First-principles data

## zinc-blende aluminum monophosphide (F-43m, #216), Sr_{Al} defect
HSE06 results
minimum Sr–P interatomic distance in charge state +1: 2.82 angstrom
Sr dopant offset from the lattice site at q = +1: 1.05 angstrom
minimum Sr–P interatomic distance in charge state 0: 2.73 angstrom
Sr dopant offset from the lattice site at q = 0: 0.79 angstrom

## Ga3AlP4 (P-43m, #215), Sr_{Al} defect, an ordered alloy
r²SCAN results
minimum Sr–P interatomic distance in charge state 0: 2.74 angstrom
Sr dopant offset from the lattice site at q = 0: 0.66 angstrom
minimum Sr–P interatomic distance in charge state -1: 2.75 angstrom
Sr dopant offset from the lattice site at q = -1: 0.10 angstrom